GGA-PBEsol gives HoCsS2 in R-3m (remark: not the ground state) a volume of 27.8 Å³ per atom.
SevenNet-l3i5 (machine-learned potential) predicts that HfZrCSi in Pm has a ΔH_f of -0.84 eV per atom.
GGA-PBEsol predicts that C11b molybdenum digermanide has a D(E) averaged from about 0.4 eV below to about 0.4 eV above E_F of 0.258 states/eV per atom.
GGA-PBEsol gives Ba2ZnHgO4 in P2_1/m (m/n superlattice, m = 2, n = 2) (remark: doubtful) a harmonic average of the effective mass of holes over crystal directions of 1.425 m_0.
PET-OMAD-S (machine-learned potential) predicts that BaCaSi4 in P6/mmm (m/n superlattice, m = 1, n = 1) has a ΔH_f of -0.40 eV per atom.
PET-MAD-S 1.6 (machine-learned potential) predicts that AgGa3As2Se2 in P-4m2 has a ΔH_f of -0.48 eV per atom.
LDA gives matlockite-type BaFI in P4/nmm a ΔH_f of -3.39 eV per atom.
TM predicts that a nanosheet of chromium sulfide chloride (bilayer, parallel stacking, Cl over Cr) (remark: doubtful) has a CBM depth below vacuum of 5.51 eV.
HSEsol gives MgLa2CN in Cmmm (m/n superlattice, m = 1, n = 1) a calculated VBM–CBM gap of 0.00 eV.
GGA-PBEsol predicts that CoNiPt2 in Pmmm (m/n superlattice, m = 1, n = 1) has a volume of 12.9 Å³ per atom.
HSE06 gives V6AlGa in Pm-3 (m/n superlattice, m = 1, n = 1) (remark: doubtful: it includes the strain energy of another functional's geometry) a ΔH_f of -0.24 eV per atom.
r²SCAN predicts that Nb2S3 in P2_1/m (remark: doubtful: the cell's symmetry or starting geometry may have kept it from a lower structure) has an average distance from S to its 3 nearest neighbors of 2.495 Å.
r2SCAN+rVV10 predicts that Pb3SnS2Te2 in Cm (remark: doubtful: it includes the strain energy of another functional's geometry) has a ΔH_f of -0.53 eV per atom.
SCAN gives indium(III) nitride in P4_2/mnm an onset of the high-absorption region (α ≥ 10/μm) of 1.983 eV, a R(589 nm) of 19.80 %, a refractive index n (λ = 589 nm) of 2.486, an Im(ñ) at 589 nm of 0.497, a refractive index n (λ = 193 nm) of 1.944 and an Im(ñ) at 193 nm of 1.003. When InN (wurtzite, P63mc) is measured, the refractive index is 2.9 (300 K).
GGA-PBEsol gives YPtSiGe in Amm2 (1 + 1 superlattice) a calculated VBM–CBM gap of 0.00 eV.
GGA-PBEsol gives Hf4ZrTiN2 in Cmmm (m/n superlattice, m = 2, n = 2) a ΔH_f of -0.99 eV per atom.
GGA-PBEsol gives MoWV8 in P4/m (m/n superlattice, m = 1, n = 1) a D(E) averaged from about 0.4 eV below to about 0.4 eV above E_F of 1.339 states/eV per atom.
PBEsol+SOC predicts that Cr4AsP in P4/nmm (m/n superlattice, m = 2, n = 2) (remark: not the ground state) has a D(E) averaged from about 0.4 eV below to about 0.4 eV above E_F of 1.222 states/eV per atom, a largest atomic spin magnetic moment of 2.001 μB and a magnitude of the largest atomic orbital magnetic moment of 0.008 μB.
HSE06 predicts that VIrNiSi3 in R3m has a calculated VBM–CBM gap of 0.55 eV.
MACE-MPA-0 (machine-learned potential) predicts that TiPtIn in P6_3/mmc has a ΔH_f of -0.55 eV per atom.
PET-OMAD-S (machine-learned potential) predicts that AgSb in Pmma has a volume of 21.9 Å³ per atom.
rev-vdW-DF2 gives NbVTe4 in P-3m1 (m/n superlattice, m = 4, n = 4) a volume of 25.6 Å³ per atom.
r2SCAN+D3(BJ) gives a sheet of SiP (two layers, turned 180°, P over a hollow) a calculated VBM–CBM gap of 1.09 eV.
MACE-MPA-0 (machine-learned potential) predicts that WPtPd in Imm2 has a bulk modulus of 296 GPa.